Within r2SCAN on r2SCAN+rVV10 geometries, a surface Hf atom (bonded to 4 F and O, and to O and C of the adsorbate; 0.2 Å below the adsorbate-free surface's top heavy atom) beside intact adsorbed AlMe2(OiPr) on fluorinated monoclinic HfO2(-111) surface (18.3 F/nm²) (adsorbed at an areal density of 0.76/nm²) (remark: the surface is metastable, as it has a lower form; a bond of the surface opens) is found to have a net Bader charge of the hafnium atom in the ground state of 2.73 e.